Compound; Symmetry; System; Method; Remark; Result
wurtzite CdS (P63mc) with I on 1.39% of the S sites (2.8×10²⁰ cm⁻³); -; periodic array of neutral dopants, at the undoped r2SCAN+rVV10 lattice, no spin-orbit coupling; LAK on r2SCAN geometries; the same calculation in HSE06 missed its lab check; "theoretical Eg(charged) − Eg(neutral) for the undoped host with as many extra electrons in jellium 0.000 eV; absorption-edge upshift ΔE (undoped host + jellium, same electron concentration n) 0.715 eV; conductivity effective mass of the undoped host with an equal electron concentration in jellium 0.317 mₑ; unscreened plasma frequency of the undoped host with the same number of electrons in a jellium background 1.10 eV"
sapphire (Al2O3); -; Mo interstitial, M_tot = 3 μ_B at q = +3, M_tot = 2 μ_B at q = +2; HISS; the same atoms are lower as another defect; "generalized coordinate change ΔQ, charge states +3/+2 1.56 amu^½ Å; max. atomic displacement, +3/+2 0.12 Å"
amorphous InGaZnO4; -; reaction Ga-O + NH3 → Ga-NH2 + H-O of one molecule with one Ga-O bond, at one 1.91 Å bond picked for a low transition state, with the attacked Ga bonded to 5 O, and the leaving O to 2 Ga and 1 In at angles of 104° and 105° to the bond, with the molecule beside it, before it reacts; r2SCAN+rVV10; "a learned potential made the glass; other bonds change too"; "distance between the attacked Ga and the leaving O 1.92 Å; d(Ga–N) between the attacked atom and the N from the molecule 3.01 Å; distance d(N–H) between the molecule's N and the H being transferred 1.03 Å; separation between the departing oxygen and the hydrogen being transferred 1.76 Å"
wurtzite GaN; P63mc; Li on Ga's site next to Sc on Ga's site, charge -1, spin 1/2, about C1 symmetry, nucleus: Sc with 4 N at 1.99 to 2.11 Å, part of the defect, 4.65 Å from the atom with the most spin; r2SCAN on HSE06 geometries; "not checked against measurements; the sign means little, as η is near 1"; CQ(⁴⁵Sc) 13.4 MHz
(-111) surface of monoclinic HfO2, hydroxylated with 2.3 terminal and 2.3 bridging OH per nm²; -; reaction OH* + tBuOH → OtBu* + H2O (surface group's replacement), 1.31 nm² supercell; r2SCAN+rVV10; -; "top of the slab's occupied states referenced to vacuum before the step -7.02 eV; vacuum-referenced LUMO level of the slab prior to the reaction -2.18 eV; change in the supercell dipole moment along the outward surface normal from the pre-reaction surface to the TS 0.40 e Å"
InAlP2 (P-4m2) with Be on 12.5% of the Al sites (1.4×10²¹ cm⁻³); -; ordered alloy, periodic array of neutral dopants, at the undoped r2SCAN lattice, no spin-orbit coupling; TASK on r2SCAN geometries; not checked against measurements; "hole Fermi energy Ev − EF of the undoped host at equal hole density in the rigid-band approximation 0.307 eV; D(EF) for rigid bands of the pure host at matched hole density 9e+21 per eV per cm³"
hexagonal WC; P-6m2, #187; Br hopping between interstitial positions, ground state Br_C with the C atom pushed out, fast direction lying in (001), p(HBr) = p(H2) = 1 bar, infinite dilution, compound formation suppressed; r2SCAN + harmonic transition-state theory; "not checked against measurements; the small cell strains the interstitial, raising its energy; the small cell strains the saddle, raising its energy; one saddle of the network is mostly a move of host atoms, with an assumed prefactor; a lower path may have been missed"; "log10 P (permeability in atoms/m/s, T = 100 °C) -224.3; log10 P (permeability in atoms/m/s, T = 400 °C) -116.9; log10 P (permeability in atoms/m/s, T = 800 °C) -67.0"
monolayer of SnS2 atop a polar Al2Se3 monolayer isostructural with α-In2Se3; -; 1×1 on 1×1 cells, the polar layer strained to fit; r2SCAN+rVV10; not checked against measurements; "biaxial strain of the α-In2Se3-type Al2Se3 layer -2.48 %; absolute electrostatic potential step across an isolated α-In2Se3-type Al2Se3 layer on this lattice 2.018 V; ε_biax(SnS2 layer) 0.00 %"
cubic SrTiO3 (Pm-3m) with Ce at 6.25% of the Ti positions and a dopant density of 1.0 × 10²¹ /cm³; -; periodically repeated neutral dopants, lattice constants fixed at the undoped r2SCAN values, no SOC; LAK on r2SCAN geometries; "not checked against measurements; forms that distort the whole host were lower"; host-band free-carrier count per dopant 0.00
amorphous In-Ga-Zn oxide (In:Ga:Zn = 1:1:2); -; "O atom (bonded to 1 In, 1 Ga and 1 Zn; 3.13 Å from the defect) at interstitial H (charge -1; as H on metal; nearest metals Zn at 1.6 Å, In at 1.9 Å, Ga at 2.5 Å, Ga at 3.0 Å and Ga at 3.4 Å)"; LAK on r2SCAN geometries; "such values missed their lab check; a learned potential made the glass; usually not the lowest form at this charge; includes a lasting rearrangement of the glass"; ¹⁷O quadrupole coupling constant (C_Q) 4.64 MHz
surface reaction SiH2CH3_ads → SiHCH3_ads + H_ads on NiSi(010) terminated by both Ni and Si atoms (axis convention b < a < c); -; -; rev-vdW-DF2; "this method missed its lab check; a bond is so stretched that an adsorbate may be little more than its pieces; the path may not begin at the reactant's pose; no saddle, as the path falls straight to the products"; energy of the highest point on the proposed path relative to the adsorbed reactant 0.08 eV
monoclinic ZrO2; P21/c, #14; Ti–vacancy defect pair (Ti_Zr–V_O), charge +1, spin 1/2, on the O site with 3 Zr at a mean 2.09 Å, about C1 symmetry, nucleus: O with 2 Zr at 2.00 to 2.12 Å and 1 Ti at 2.11 Å, 2.11 Å from the atom with the most spin; r2SCAN on HSE06 geometries; -; net spin within the atom's Voronoi cell 0.020 electrons